First-principles data

- LuCu4Se2I3 [P3m1]: HSE06 volume 26 Å³/atom
- RhSn3PO4 [R3]: r2SCAN+rVV10 formation energy -1.6 eV/atom